First-principles data

With r2SCAN, we obtain for the (010) surface of YC (space group C2/m) (8.7 Å film) a density of states within about 0.2 eV of the Fermi level of 0.733 states/eV per atom.
With r2SCAN+SOC, we obtain for Nb6Mo5Al (space group Immm) a density of states within about 0.4 eV of the Fermi level of 0.615 states/eV per atom.
With PBEsol, we obtain for the (11-20) facet of VW2CN2 (space group P-6m2) (slab thickness = 8.5 Å) a surface energy of 3.40 J/m2.
Calculations on substitutional magnesium on the mercury site in HgZn2S2Se (space group P3m1) (1/4 substitution) with HSE06 (remark: doubtful: it includes the strain energy of another functional's geometry) yield a substitution energy of -2.76 eV.
Calculations on the (100) facet of KAuCl2 (space group C2/m) (slab thickness = 12.2 Å) with HSE06 yield a surface energy of 0.06 J/m2.
Calculations on substitutional chlorine on the oxygen site (site 1 of 3) in a sheet of SnI2O6F2 (1/18 substitution) with HLE16 (remark: doubtful) yield an ionization potential of 8.24 eV.
With r2SCAN, we obtain for Cd substituting for Cu in Ag2CuVTe4 (space group P-42m) (1 in 4) a substitution energy of 0.05 eV.
Calculations on a neutral tin-on-ruthenium antisite in Ru3Sn2S2 (space group R-3m) (28-atom host supercell) with r2SCAN yield a largest shift of a host atom of 0.601 Å.
Calculations on CoPt3Cu8Al2 (space group Pm) with HSE06 yield a density of states within about 0.4 eV of the Fermi level of 0.276 states/eV per atom, a spin polarisation near the Fermi level of -6.91 % and a largest spin moment on one atom of 2.462 μB.
Calculations on PtNi3Ge2 (space group P4mm) with HSE06 yield a density of states within about 0.4 eV of the Fermi level of 0.172 states/eV per atom.
With r2SCAN, we obtain for the (10-11) surface of V4Cr (space group R-3m) (3.4 Å film) a density of states within about 0.2 eV of the Fermi level of 1.015 states/eV per atom.
With HISS, we obtain for the (10-10) surface of Sc3ZnAl3Si2 (space group P-62m) (5.8 Å film) a work function of 3.18 eV.
Calculations on S substituting for O (site 2 of 3) in Al4CO4 (space group Cmc21) (12.5% S) with HSE06 yield a lattice constant a of 5.884 Å, a lattice constant b of 8.649 Å, a lattice constant c of 9.247 Å, a mean distance from the doped site to its 3 nearest neighbours of 2.191 Å and a change in volume per atom of 5.346 %.
Calculations on In2Ga3Al2Sb7 (space group Imm2) with HSE12 yield a calculated widest gap near the Fermi level of 1.050 eV and a calculated gap between filled and empty levels of 1.050 eV.
Calculations on a neutral oxygen vacancy defect (next to 1 Al) in CdAl2SnO6 (space group P-3m1) (supercell size: 30 atoms, reference: pure elements) with LAK (remark: doubtful: it includes the strain energy of another functional's geometry) yield a formation energy of 3.10 eV.
Calculations on W4Co8Ni3Pt (space group I4/mmm) with PBEsol yield a formation energy of -0.05 eV/atom.
Calculations on substitutional lutetium on the antimony site in SnSb2Te4 (space group R-3m) (1/8 substitution) with revPBE0 yield a calculated widest gap near the Fermi level of 1.296 eV and a calculated gap between filled and empty levels of 1.296 eV.
With LAK, we obtain for Li2CaI4 (space group C2/m) (remark: doubtful: it includes the strain energy of another functional's geometry) a formation energy of -1.69 eV/atom.
Calculations on substitutional rhenium on the bismuth site in tetradymite-type Bi2Te2Se (space group R-3m) (1/14 substitution) with MACE-MPA-0 (machine-learned potential) (remark: doubtful: it includes the strain energy of another functional's geometry) yield a substitution energy of 1.93 eV.
With LDA, we obtain for a neutral calcium vacancy defect in CaC6 (space group P63/mmc) (42-atom host supercell) a density of states within about 0.4 eV of the Fermi level of 0.209 states/eV per atom.
Calculations on substitutional cadmium on the indium site in MgIn2Bi (space group P4/mmm) (1/16 substitution) with HSE06 (remark: doubtful) yield a density of states within about 0.4 eV of the Fermi level of 0.383 states/eV per atom.
With r2SCAN, we obtain for a two-dimensional (2D) nanosheet of chromium trichloride an electron affinity of 4.92 eV.
Calculations on the (110) facet of rutile vanadium dioxide (slab thickness = 12.8 Å) with HSE06 (remark: doubtful) yield a calculated band gap of 0.70 eV. In experiments on bulk VO2 (monoclinic, P21/c), the band gap is 0.7 eV (low-temperature semiconducting phase).
With r2SCAN, we obtain for TaMoNb4W10 (space group Amm2) a mean distance from Mo to its 8 nearest neighbours of 2.771 Å.